Simulation summary

We ran r2SCAN on Cu2SSe2Zr (space group C2/m) and found that its stiffness coefficient c44 is 15.6 GPa, its stiffness coefficient c55 is 21.4 GPa, its stiffness coefficient c66 is 22.3 GPa, its stiffness coefficient c15 is 16.9 GPa, its stiffness coefficient c25 is 8.5 GPa and its stiffness coefficient c35 is 7.8 GPa.